When SnTe2 in P63/mmc is calculated with DFT-LDA, the cell volume per atom is 29.8 Å3/atom.
We ran PET-OMAD-S (machine-learned potential) on Ga2InNAs2 in #44 and found that its cell volume per atom is 19.8 Å3/atom.
When Sc2CoGa in #123 is calculated with r2SCAN meta-GGA (remark: doubtful), the cell volume per atom is 17.3 Å3/atom.
When AlB2 in #191 (+1.2% uniaxial strain along [11-20]) is calculated with SCAN, the cell volume per atom is 8.6 Å3/atom.